C2ClNO (space group P-1, no. 2) (P = 3 GPa) was studied in rVV10, where its theoretical Eg^dir equals 2.721 eV.